compound & symmetry & functional & result \\
\hline
AuYTe2 & R3m & r2SCAN+D3(BJ) & crystallographic density D$_{x}$ 6.641 g cm⁻³; nearest-neighbor distance averaged over all atoms 2.828 Å; cell length a 4.559 Å; lattice constant c 22.55 Å; average nearest-neighbor distance at the 3-coordinate Au site 2.715 Å \\
Ca1 O6 Pb1 W1 & P312, trigonal & DFT (r2SCAN) & crystallographic density D$_{x}$ 6.965 g cm⁻³; nearest-neighbor distance averaged over all atoms 2.011 Å; cell length a 5.433 Å; lattice constant c 4.916 Å; average nearest-neighbor distance at the 6-coordinate Ca site 2.419 Å \\
Ba3 Ca2 S6 Sn1 & C2, monoclinic & DFT (r2SCAN) & crystallographic density D$_{x}$ 3.875 g cm⁻³; nearest-neighbor distance averaged over all atoms 2.901 Å; cell length a 7.552 Å; lattice constant b 13.01 Å; lattice constant c 7.400 Å; conventional unit cell angle β 108.7 ° \\
Ba2LaSbO6 & Fm-3m & DFT (r2SCAN) & crystallographic density D$_{x}$ 6.440 g cm⁻³; nearest-neighbor distance averaged over all atoms 2.241 Å; cell length a 8.668 Å; average nearest-neighbor distance at the 6-coordinate La site 2.344 Å \\
Ag2 As1 Li1 Te4 & I$\bar{4}$, tetragonal & DFT (r2SCAN) & crystallographic density D$_{x}$ 5.409 g cm⁻³; nearest-neighbor distance averaged over all atoms 2.669 Å; cell length a 6.352 Å; lattice constant c 12.29 Å; average distance d$_{avg}$ from Te to the 4 nearest atoms 2.723 Å \\
Pt5 Y1 & F$\bar{4}$3m, cubic & DFT (r2SCAN) & crystallographic density D$_{x}$ 16.95 g cm⁻³; nearest-neighbor distance averaged over all atoms 2.784 Å; cell length a 7.472 Å; average first-shell bond length around the Pt site 2.837 Å \\
S2 Se4 Zr3 & P3m1, trigonal & r2SCAN+D3(BJ) & crystallographic density D$_{x}$ 4.907 g cm⁻³; nearest-neighbor distance averaged over all atoms 2.632 Å; cell length a 3.746 Å; lattice constant c 18.20 Å; average nearest-neighbor distance at the 6-coordinate Zr site 2.647 Å \\
As2 Ca1 Si1 & I$\bar{4}$2d, tetragonal & hybrid DFT (HSE06) & crystallographic density D$_{x}$ 3.747 g cm⁻³; nearest-neighbor distance averaged over all atoms 2.492 Å; cell length a 6.816 Å; lattice constant c 8.318 Å; average nearest-neighbor distance at the 4-coordinate Ca site 2.972 Å \\